Simulation summary

Calculations on RuO4 adsorbed on the clean Cu(111) surface (molecular adsorption, coverage 1.14 nm⁻²) with r²SCAN+rVV10 yield a minimum Ru-Cu distance between adsorbate Ru and surface Cu of 2.65 Å, a minimum O-Cu distance between adsorbate O and surface Cu of 1.98 Å and a largest change in d(Ru–O) from the free to the adsorbed molecule of 0.229 Å. With r²SCAN+rVV10, we obtain for (benzene)(1,3-cyclohexadiene)ruthenium adsorbed on bare Cu2O(111) (coverage 0.81 per nm², intact) (remark: partly dissociated, with a bond stretched by over 18%) a minimum Ru-Cu distance between adsorbate Ru and surface Cu of 2.59 Å, a minimum Ru-O distance between adsorbate Ru and surface O of 2.23 Å, a minimum C-Cu distance between adsorbate C and surface Cu of 2.06 Å, a largest change in d(Ru–C) from the free to the adsorbed molecule of 1.847 Å, a largest change in d(C–C) from the free to the adsorbed molecule of -0.055 Å and a largest change in d(C–H) from the free to the adsorbed molecule of 0.021 Å.